With DFT-PBEsol, we obtain for Ag5InSnSb [Pmm2] an electronic density of states near the Fermi level (within about 0.2 eV) of 0.308 states/eV per atom.
With DFT-r2SCAN, we obtain for magnesium metasilicate [R32] a ΔEf of -2.90 eV/atom. Experimentally, MgSiO3 (enstatite, Pbca) has a formation enthalpy of -1549 kJ/mol (298 K).
With DFT-PBEsol, we obtain for In2AlSb3 [P3m1] an a-axis lattice constant of 4.527 Å, a lattice parameter c of 11.08 Å, a calculated density of 5.254 g/cm3 and an average nearest-neighbour interatomic distance of 2.741 Å.
With DFT-PBEsol, we obtain for In2GaN3 [Cm] (biaxially strained by -1% in the (010) plane) an a-axis lattice constant of 12.48 Å, a cell parameter along the b axis of 3.433 Å, a lattice parameter c of 8.027 Å, a calculated density of 6.818 g/cm3, an average nearest-neighbour interatomic distance of 2.023 Å and a shortest In–neighbor distance in the first coordination shell of 2.109 Å.
Calculations on Al4Ga4P5As3 [Cm] with PBE+D4 (remark: doubtful: it includes the strain energy of another functional's geometry) yield a ΔEf of -0.45 eV/atom.
With BLYP, we obtain for CdNiO2 [R-3m] a net spin moment of 0.50 μB/atom.
Calculations on TiSn3S4Se4 [C2/m] (uniaxial ε_[001] = +2.4%, ε⊥ = 0) with DFT-r2SCAN yield a strain energy Es of 3.679 meV/atom and a tension-positive uniaxial stress of 2.058 GPa.
With DFT-HSE06, we obtain for Sn2GeSiO8 [P2/m] (biaxially strained by -1% in the (001) plane) a theoretical lowest direct bandgap of 3.435 eV.
Calculations on HfNbO4 [C2/m] with PBE0 yield a theoretical VBM–CBM gap of 1.89 eV.
Calculations on ordered Al1.5Ga0.5O3 [Cm] (biaxially strained by +4.5% in the (010) plane) with DFT-PBE yield a longest O bond length in the first coordination shell of 2.159 Å and a strain perpendicular to the (010) plane of -1.819 %.
With SevenNet-0+D3(BJ) (machine-learned potential), we obtain for HfSi6C7 [R3m] a ΔEf of -0.27 eV/atom.
Calculations on KLaZr2O6 [Pmm2] with MACE-MPA-0 (machine-learned potential) yield an average volume per atom of 14.8 Å³ per atom.